Simulation summary

[ωB97M-V//ωB97X-D3(BJ)] the gas-phase dissociative electron attachment e⁻ + As(OEt)3 → As(OEt)2⁻ + OEt (remark: not checked against measurements; a structure keeps a stray imaginary mode): thermochemical reaction threshold ΔE(0 K) = 2.27 eV
[rev-vdW-DF2//r2SCAN+rVV10] clean Ru(0001) surface, reaction RuO4 → RuO3* + O* at a full inhibitor layer of pyridine (bound by pyridine → pyridine*; 2.5 per nm²), less one molecule per cell,, in-plane cell area 1.57 nm² (remark: not checked against measurements; from a constrained structure, not a true saddle; its electronic state is in doubt): ETS − E(separated reactants) = -4.82 eV, ΔETS, inhibited minus uninhibited surface, each at its best site = -0.28 eV
[r2SCAN+rVV10] single adsorbed titanium atom on a pseudomorphic titanium double layer supported on Ta(110) (remark: not checked against measurements; the added element's arrangement is assumed): activation energy for adatom hopping along the easiest direction = 0.235 eV, adatom migration barrier for hopping in the second most favourable direction = 0.319 eV
[harmonic transition-state theory on rev-vdW-DF2] the reaction CH3OH* → CH2OH* + H* on Mo(110) precovered with 6.2 Br per nm², 1.12 nm² cell (remark: this method missed its lab check on clean surfaces' barriers): decadic logarithm of the forward rate coefficient in s⁻¹ at 200 °C = 2.9, decadic logarithm of the forward rate coefficient in s⁻¹ at 300 °C = 4.5, decadic logarithm of the forward rate coefficient in s⁻¹ at 400 °C = 5.7, log10 kb (s⁻¹ per site, unit coverages) at 300 °C = 4.0
[HSE06 ΔSCF on r2SCAN geometries] gallium(III) nitride (GaN), (N_i + Ge_Ga) complex, charge 0, atom: N with 1 N at 1.43 Å and 2 Ga at 1.84 Å, part of the defect (remark: such values missed their lab check): N 1s core-level shift relative to the perfect crystal = -0.56 eV
[transition-state theory on optB88-vdW//r2SCAN+rVV10] a-Si3N4 with 4.3 NH2/nm² and 4.3 NH/nm², reaction [C4H7O2]* + HfCl4 → Cl* + [C4H7O2]HfCl3 at a full inhibitor layer of butanoic acid (bound by nPrCOOH + NH2* → C4H7O2* + NH3; 4.3 per nm²), less one molecule per cell,, 1.16 nm² periodic slab, gas held at 10 Pa (remark: not checked against measurements; an unconfirmed saddle; its edge-sharing tetrahedra may be unusually reactive; one patch of a glass that a learned potential made; the slab has a lower form; with estimated vibrations): base-10 logarithm of the unimolecular rate constant from the adsorbed state in s⁻¹ at 250 °C = -4.7
[rev-vdW-DF2//r2SCAN+rVV10] a-Al2O3 (7.2 OH/nm²), inhibitor layer of butyltrihydroxysilane (bound by Si(nBu)(OH)3 + OH* → SiC4H11O3* + H2O), in-plane cell area 1.11 nm² (remark: r2SCAN+rVV10 missed its lab check on layers' densities and losses; one patch of a glass that a learned potential made; sensitive to the site; the slab has a lower form): saturation coverage θ_sat (filled until no sites remain or further molecules gain over 1.2 eV less than the first) = 3.6 molecules per nm²
[DFT-HSE06] B-niobia, Cl_O defect, 8f site, 2-fold Nb coordination, ⟨d⟩ = 1.94 Å (remark: a further charge may be stable; this method missed its lab check): highest stable charge q = 1 e, lowest value of q among the stable charge states = 0.00 e
[r2SCAN+rVV10] initially bare m-ZrO2(-111) after adsorption of 10.5 HF/nm², 1.33 nm² slab cell (remark: a rebuilt layer, which a real surface needn't reach): broken backbonds per supercell = 14
[PBEsol in Quantum ESPRESSO on r2SCAN+rVV10 geometries] capacitor stack at 0 V (film: wurtzite Al0.67Sc0.33N (0001), both electrodes: N-terminated WN (0001)), abrupt-interface single-domain slab with 8 cation planes, minority cations forming ordered zigzag chains, film lattice imposed in plane on NiAs-type WN (remark: not checked against measurements; an electrode reconstructed; a band edge is near the Fermi level in r2SCAN+rVV10, so carriers may spill into the film): out-of-plane E-field in the film (negative if depolarizing) = 2.1 MV/cm
[r2SCAN+rVV10] Si0.5Ge0.5(100)(2×1) with one H per dimer atom, etch step (*Ge)2(*SiH)GeH + HCl(g) → (*Ge)2GeHCl + *SiH2 (HCl breaking the Ge-Si dimer bond), 1.22 nm² slab cell (remark: this method missed its lab check on barriers; one random arrangement of the alloy): reaction barrier with respect to the adsorbed reactant = 1.29 eV, transition-state energy vs. reactants at infinite separation = 1.14 eV, Eb,rev = 1.85 eV, highest overall barrier between any state and a later state on the energy profile = 1.29 eV
[HISS] C_Si near the interface of SiO2 with the polar (0001) and (000-1) faces of 4H-SiC, Si-face (0001) 4H-SiC under study at interface 1 with SiO2, defect depth 3.2 Å in the 4H-SiC (remark: one site in one model; one charge is only metastable; the same calculation in HSE06 missed its lab check): (+1/0) charge transition level above the VBM of 4H-SiC = -0.03 eV, (0/-1) charge transition level above the VBM of 4H-SiC = 3.76 eV
[transition-state theory with Eckart tunneling on ωB97M-V//ωB97X-D3(BJ)] the gas-phase silylation BCl3 + Si2Cl6 → BCl2SiCl3 + SiCl4 (remark: not checked against measurements): high-pressure-limit log₁₀(reaction efficiency per collision) at 100 °C = -39.5, high-pressure-limit log₁₀(reaction efficiency per collision) at 200 °C = -32.4, high-pressure-limit log₁₀(reaction efficiency per collision) at 300 °C = -27.7, high-pressure-limit log₁₀(reaction efficiency per collision) at 400 °C = -24.4
[r2SCAN+rVV10] amorphous SiBCN with 8% H (modelled as Si28B24N54C8H10), reaction B-C + HF → B-F + H-C of one molecule with one B-C bond, at one 1.61 Å bond picked as typical, with the attacked B bonded to 2 N and 1 C, and the leaving C to 1 B and 3 Si at angles of 102°, 110° and 132° to the bond, with the molecule beside it, before it reacts (remark: the glass is a bond-switching model): interatomic distance from the attacked B center to the leaving-group C = 1.61 Å, distance from the molecule-derived F to the attacked B site = 3.14 Å, d(F_molecule–H_transferred) = 1.00 Å, leaving C–transferred H separation = 3.28 Å
[rev-vdW-DF2] solid Cu2(C9H19N2O)2 (C9H19N2O has SMILES CCOC(=NC(C)C)[N-]C(C)C), molecular solid crystallizing in P21/c, primitive cell containing 2 formula units: mean Cu–N bond distance = 1.873 Å, mean bridged Cu-Cu distance = 2.468 Å, nearest C–H distance between neighboring molecules = 2.73 Å, closest intermolecular H···H contact = 2.26 Å, closest intermolecular C···C contact = 3.49 Å, nearest Cu–C distance between neighboring molecules = 3.52 Å
[DFT-r2SCAN] Al (space group Fm-3m), free-standing 0.76 nm diameter [110] nanowire, 8 atoms per repeat (remark: this method missed its lab check on elements' work functions): Φ = 4.30 eV
[HSE06 + Boltzmann transport with a constant mean free path] zirconium sulfocarbide MAX phase, at the r2SCAN equilibrium geometry (remark: not checked against measurements): transverse orbital magnetoresistance ratio averaged over three axes for field times mean free path of 100 T nm = 3.1 %, transverse orbital magnetoresistance ratio averaged over three axes for field times mean free path of 1000 T nm = 100 %, longitudinal orbital magnetoresistance Δρ/ρ at Bℓ = 100 T nm, averaged over three axes = 1.3 %, longitudinal orbital magnetoresistance Δρ/ρ at Bℓ = 1000 T nm, averaged over three axes = 24 %
[rev-vdW-DF2//r2SCAN+rVV10] otherwise bare GaAs(110), reaction AsH2* → AsH* + H* (decomposition of an adsorbed fragment; the group's H moves to a surface As atom that is three or more bonds from its site, and its As atom bonds to a surface As atom that is three or more bonds from its site) at two bonded surface atoms (Ga-AsH2 and As-H), in-plane supercell area 1.35 nm² (remark: not checked against measurements): energy change of the reaction = 1.35 eV, ΔEr to the product at the lowest-energy site found = 0.82 eV
[B2GP-PLYP-D3(BJ)//ωB97X-D3(BJ)] the gas-phase dissociative ionization e⁻ + SnMe3(OCH2CF3) → SnMe3⁺ + OCH2CF3 + 2 e⁻ (remark: not checked against measurements): thermochemical reaction threshold ΔE(0 K) = 10.10 eV
[HSE06 on r2SCAN geometries] amorphous multicomponent oxide with In, Ga and Zn cations in a mole ratio of 1:3:6, Ga atom (bonded to 4 O; 3.97 Å from the defect) at interstitial H (charge +1; as a hydroxyl; nearest metals Zn at 2.5 Å, Zn at 2.5 Å, Zn at 2.5 Å, In at 2.6 Å and Zn at 3.1 Å) (remark: such values missed their lab check; a learned potential made the glass; the sign means little, as η is near 1): ⁷¹Ga quadrupolar coupling constant C_Q = -17.2 MHz
[DFT-r2SCAN] H at an interstitial site in amorphous In-Ga-Zn oxide (In:Ga:Zn = 3:2:1 at. ratio), q = -1, H–In = 1.79 and 1.88 Å, nearest O at 2.60 Å from H (remark: a learned potential made the glass; this method's wavenumbers just missed their lab check): highest harmonic vibrational frequency of H = 1825 cm-1, Bader atomic charge of H = -0.42 e
[scalar-relativistic r2SCAN] isolated neutral He–Pd atom pair, lowest electronic state found, positive when Pd carries the partial positive charge: μ(R = 0.7 Å) = 1.97 D, μ(R = 0.8 Å) = 1.98 D, μ(R = 0.9 Å) = 1.95 D, μ(R = 1 Å) = 1.86 D, μ(R = 1.1 Å) = 1.68 D, μ(R = 1.2 Å) = 1.44 D
[DFT-r2SCAN] amorphous multicomponent oxide with In, Ga and Zn cations in a mole ratio of 4:1:1, O atom (bonded to 3 In and 1 Zn; 3.05 Å from the defect) at an O vacancy (charge +2; the missing O was bonded to 4 In; nearest metals In at 2.3 Å, In at 2.3 Å, In at 2.5 Å, In at 2.6 Å and Ga at 3.7 Å) (remark: not checked against measurements; a learned potential made the glass; without the cell's charged background, about 0.2 eV higher per unit of positive charge; with the core hole its sign may differ): O 1s binding energy shift in the initial-state approximation, relative to the O mean in the pristine film = 0.27 eV, initial-state contribution to the O 1s binding energy shift, referenced to the same atom with no defect present = 0.33 eV
[DFT-r2SCAN] amorphous In-Ga-Zn oxide (In:Ga:Zn = 1:3:2), O atom (bonded to 1 Ga and 2 Zn; 3.60 Å from the defect) at an O vacancy holding two H (charge 0; as two H on metals; the missing O was bonded to 1 In, 1 Ga and 2 Zn; nearest metals Zn at 1.7 Å, Ga at 1.9 Å, Zn at 2.3 Å, In at 2.4 Å and Zn at 3.5 Å) (remark: such values missed their lab check; a learned potential made the glass): C_Q (e²qQ/h) of ¹⁷O = 4.78 MHz, EFG asymmetry parameter η = 0.14